With r2SCAN with independent particles and HSE06's gap, where absorption reaches 1 per μm, we obtain for Mn3TaO8 in #65 (gap: HSE06, wavelength: 193, thickness: 500) (remark: by direct transitions alone, 0.05 eV above the indirect gap) a photon energy at α = 1 × 10⁴ cm⁻¹ of 1.87 eV. With r²SCAN, we obtain for CaInB3O7 in #35 a volume of 9.0 Å³ per atom. Calculations on Ag7AsSe2S4 in #198 with r²SCAN yield a formation enthalpy of -0.15 eV per atom. With r²SCAN, we obtain for KSrGeNbO6 in #216 a bulk modulus B0 of 195 GPa. Calculations on Cu9Cd3SnSb3S13 in R3 (temperature: 300) with Boltzmann equation in r2SCAN yield a BTE-calculated mean phonon thermal conductivity κph at 300 K using the r²SCAN functional of 0.65 W/m·K, a r2SCAN BTE phonon thermal conductivity κph in the direction of poorest heat conduction at 300 K of 0.62 W/m·K, a lattice thermal conductivity anisotropy ratio κ_max/κ_min at 300 K (BTE, r2SCAN) of 1.15, an average frequency-normalised phonon broadening at 300 K at the r2SCAN level of 5.0 % and an off-diagonal share of κ_lat at 300 K with the r2SCAN meta-GGA of 35 %. With r²SCAN, we obtain for DyCuZnSi2 in #119 a volume of 16.2 Å³ per atom. With derived from AMSET without the carriers' screening of phonons (r2SCAN's bands fitted to HSE06's, with spin-orbit coupling), and from the phonons' Boltzmann equation (r2SCAN+rVV10), we obtain for Ag2MgSiTe4 in #82 (temperature: 300) an n-type zT_max at 900 K with κ_lat extrapolated from 300 K of 1.91. With r2SCAN+U, we obtain for Cr2TiV2O10 in #14 a largest site-resolved magnetic moment of 2.41 Bohr magnetons, a saturation magnetic polarisation Js of 0.21 T and a magnetic energy difference ΔE = E_other − EFM (lowest-energy other order) of -4 meV per magnetic atom.